First-principles data

Crystal	System	Theory	Mean bond length from In to the ligand's sulfuryl O [Å]	Mean bond length from In to water [Å]	Number of hydrogen bonds donated to the outer waters	Number of hydrogen bonds accepted from the outer waters
[In(SO4)2(H2O)4]⁻ anion in water	octahedral, singlet, ligand bound by 2 sulfuryl O; ligand, in any protonation state: sulfate	B3LYP-D4/C-PCM with 12 explicit outer waters	2.163	2.207	4	9